According to HSE06 on r2SCAN geometries, an In atom (bonded to 4 O and 1 H; to 4 O without the defect; 1.97 Å from the defect) at an O vacancy holding two H (charge 0; as two H on metals; the missing O was bonded to 2 In and 2 Ga; nearest metals Ga at 1.8 Å, In at 2.1 Å, Ga at 2.4 Å, In at 2.5 Å and In at 3.6 Å) in amorphous InGaZnO4 cooled from the melt at 270 K/ps (remark: such values missed their lab check, which had only other elements; a learned potential made the glass) has a quadrupole coupling C_Q of ¹¹⁵In of -86 MHz.